First-principles data

DFT (r2SCAN) predicts that a Zn atom (bonded to 4 O; 2.03 Å from the defect) at an O vacancy (charge +2; the missing O was bonded to 1 In, 1 Ga and 1 Zn; nearest metals Zn at 2.0 Å, In at 2.3 Å, Ga at 2.5 Å, Zn at 3.1 Å and In at 3.3 Å) in non-crystalline InGaZnO₄ formed by cooling at 270 kelvin per picosecond (remark: not checked against measurements; a learned potential made the glass; without the cell's charged background, about 0.2 eV higher per unit of positive charge; with the core hole its sign may differ) has an initial-state Zn 1s binding-energy shift (relative to its element's mean in the defect-free film) of 0.25 eV and an initial-state Zn 1s binding-energy shift (relative to the same atom without the defect) of 0.49 eV.
DFT (r2SCAN) predicts that Zn segregant at the coincidence interface between Cu(111) and β-Si₃N₄(0001) (one solute atom per 0.50 nm², matched at 9:1 surface cells, rotated by 0°, Si3N4 strained by -0.3% and -0.3%) (remark: not checked against measurements; an idealized interface, with no sites tried inside the Si3N4) has a segregation energy from a substitutional site in bulk Cu (negative if bound) (most stable site) of -0.11 eV.
DFT (r2SCAN) gives 4H-SiC (P63mc) with Te on 0.781% of the Si sites (3.8×10²⁰ cm⁻³) (periodic array of neutral dopants, site beside 4 C (hexagonal), at the undoped r2SCAN lattice, site symmetry 3m, no spin-orbit coupling) (remark: not checked against measurements; another form is close in energy, and other methods may prefer it) a computed mean energy of the impurity band in the gap (above the valence band edge) of 1.84 eV, a computed bottom of the impurity band in the gap (above the valence band edge) of 1.60 eV, a computed top of the impurity band in the gap (above the valence band edge) of 1.97 eV, a filling of the impurity band in the gap of 100 %, a share on Te of the impurity band in the gap of 33 % and a share on Te's neighbors of the impurity band in the gap of 33 %.
HSE06 (partly with r²SCAN force constants) + T-matrix gives a boron interstitial in β-N₄Si₃ (charge +1) (remark: not checked against measurements; the defect's scattering is probably a little low; a weak resonance can come from the cell's size; this method makes the pure crystal's conductivity far too high) a resonant phonon-scattering frequency of 5.2 THz.
r²SCAN-D4//ωB97X-D3(BJ) predicts that gaseous CH3Cl (name: chloromethane) has an adiabatic ionization energy of 10.96 eV.
r²SCAN+rVV10//rev-vdW-DF2 gives an adsorbed layer of SiCl on Si-terminated TaSi₂(101̄2) (1.53 nm² cell) (remark: not checked against measurements; the surface itself rearranges) a mean formation energy per adsorbate (5.2 per nm², against SiH4(g), HCl(g) and H2(g)) of -1.55 eV, a mean formation energy per adsorbate (6.5 per nm², against SiH4(g), HCl(g) and H2(g)) of -1.45 eV, a mean formation energy per adsorbate (10.5 per nm², against SiH4(g), HCl(g) and H2(g)) of -1.00 eV and a mean formation energy per adsorbate (11.1 per nm², against SiH4(g), HCl(g) and H2(g)) of -0.93 eV.
r²SCAN+rVV10 predicts that fluorinated monoclinic HfO2(001), with 7.6 bridging F per nm², after replacing 0.9 O per nm² by 2 F each (1.05 nm² cell) (remark: a rebuilt layer, which a real surface needn't reach; from a provisional projection; the starting surface has a lower form) has a mean F-Hf ICOHP (added F bonded to 1 Hf) of -7.26 eV and a mean F-Hf bond order ICOBI (added F bonded to 1 Hf) of 0.86.
rev-vdW-DF2 predicts that the reaction SiC* → C* + Si* on Rh(111) (remark: this method missed its lab check) has an activation barrier from the adsorbed reactant of 0.20 eV.